Computed values

Ag₂F (101̄0) on a tetragonal BaTiO₃ (100) substrate | r²SCAN+rVV10 | shortest distance across: 1.95 Å | interface dipole: 0.31 eV